Computed values

Crystal	Symmetry	Case	Method	Remark	Result
Fe atom dissolved interstitially in amorphous Si3N4	-	mean over the most stable site of each cell	r2SCAN	not checked against measurements; a learned potential made the glass; the guest binds to a flaw of the glass in some cells	transition level above valence band (+2/+1) 1.26 eV
bixbyite In2O3	Ia-3	Hg_In defect, at the In site with 6 O neighbors (average distance 2.19 Å), spin moment 0 μB in the +1 charge state and 1 μB in the 0 charge state	r2SCAN	this method missed its lab check	transition level above valence band (+1/0) 0.37 eV; transition level below conduction band (+1/0) 1.30 eV
ScAl7N8	Cm	interstitial Ag, an ordered alloy	r2SCAN with HSE06 band edges	a lower state may be missing; less sure for a partly filled d or f shell; a charge may not be stable; an unsure finite-size correction; the carriers may be the host's own; the host's gap may be too narrow	transition level above valence band (+3/+2) 0.20 eV; transition level below conduction band (+3/+2) 5.15 eV
low quartz (SiO2)	-	nearest-neighbor V_O–H_i pair, N↑ − N↓ equivalent to 1 μB at q = 0 and 0 μB at q = -1, higher-lying local minimum at q = 0	HSE06	one charge is never the lowest (negative U)	transition level above valence band (0/-1) 5.14 eV; transition level below conduction band (0/-1) 2.68 eV
zinc-blende InP	F-43m	Mo_In defect, spin state with total moment 2 μB for defect charge +1 and 1 μB for defect charge 0	r2SCAN	this method missed its lab check	transition level above valence band (+1/0) 0.89 eV; transition level below conduction band (+1/0) 0.14 eV
monoclinic B4C	Cm	Pd_i defect	G0W0@r2SCAN + r2SCAN relaxation energies	a lower state may be missing; less sure for a partly filled d or f shell; the host's gap may be too narrow; not converged with the cell's size; not checked against measurements	transition level above valence band (+1/0) 0.76 eV
Ge-I	-	nearest-neighbor Al_Ge–Al_Ge pair, spin state with total moment 0 μB for defect charge 0 and 1 μB for defect charge -1	HSE06	the pair isn't bound at some charges; one charge would lose its carrier to a band	transition level above valence band (0/-1) -0.01 eV; transition level below conduction band (0/-1) 0.80 eV
anatase TiO2	I41/amd	N_O defect, N↑ − N↓ equivalent to 2 μB at q = +3 and 1 μB at q = +2, higher-lying local minimum at q = +2	DD-r2SCAN	one charge is never the lowest (negative U)	transition level above valence band (+3/+2) 2.28 eV; transition level below conduction band (+3/+2) 1.69 eV